LaZn2PN4 (space group I-42m, tetragonal) was studied in r²SCAN, where its ΔH_f equals -0.87 eV/atom. SrLu7Nb8C16 (space group P-1, triclinic) was studied in r²SCAN, where its ΔH_f equals -0.54 eV/atom. Within HSE, La8CrV7O32 (space group P1, triclinic) is found to have a ΔH_f of -3.06 eV/atom. HfNbB3 (space group Cmcm, orthorhombic) was studied in r²SCAN, where its ΔH_f equals -0.97 eV/atom. TiSnO4 (space group P-421m, tetragonal) was studied in r2SCAN+rVV10, where its ΔH_f equals -2.63 eV/atom. TiAs2 (space group Pnnm, orthorhombic) was studied in r²SCAN, where its ΔH_f equals -0.69 eV/atom. Ca24FeRu5O36 (space group P-3) was studied in r²SCAN, where its ΔH_f equals -2.70 eV/atom. NH4BAsO4F (space group Cc, monoclinic) was studied in r2SCAN+rVV10, where its ΔH_f equals -1.44 eV/atom. Within r2SCAN+rVV10, La3AlO6 (space group Cmc21, orthorhombic) is found to have a ΔH_f of -3.67 eV/atom. Within r²SCAN, Ag8Cu8Hg7NiGe8S32 (space group C2, monoclinic) is found to have a ΔH_f of -0.33 eV/atom. Within r²SCAN, ZnAlON (space group Pmc21, orthorhombic) is found to have a ΔH_f of -1.70 eV/atom. Within HSEsol, Rb2NaCeF6 (space group Fm-3m) is found to have a ΔH_f of -3.40 eV/atom. Li5Sr2Pd5 (space group Pmmm, orthorhombic) was studied in MS2, where its ΔH_f equals -0.37 eV/atom. Rb3Ge4 (space group P-4, tetragonal) was studied in r²SCAN, where its ΔH_f equals -0.14 eV/atom. Ru2Be2Ga (space group P4/mbm) was studied in r²SCAN, where its ΔH_f equals -0.44 eV/atom. TlP (space group F-43m) was studied in r²SCAN, where its ΔH_f equals 0.15 eV/atom. Within r²SCAN, Nb5GaSn2 (space group I4/mcm, tetragonal) is found to have a ΔH_f of -0.31 eV/atom. ZnIn2GeN4 (space group Pc, monoclinic) was studied in HSE06+D3, where its ΔH_f equals -0.17 eV/atom. Within r²SCAN, Ni2As (space group Cmc21, orthorhombic) is found to have a ΔH_f of -0.24 eV/atom. SrPdSn3 (space group I4mm) was studied in r²SCAN, where its ΔH_f equals -0.59 eV/atom. Within r²SCAN, HfPt2Cu (space group Pmmn, orthorhombic) is found to have a ΔH_f of -0.92 eV/atom. Within r2SCAN+rVV10, CaC12 (space group P6/mmm, hexagonal) is found to have a ΔH_f of -0.03 eV/atom. MgCu2Ge2 (space group I4/mmm, tetragonal) was studied in r²SCAN, where its ΔH_f equals -0.01 eV/atom. Ni3B (space group Pnma, orthorhombic) was studied in r²SCAN, where its ΔH_f equals -0.24 eV/atom. Experiment gives Ni3B (Pnma) a formation enthalpy of -88.9 kJ/mol (orthorhombic, 298 K).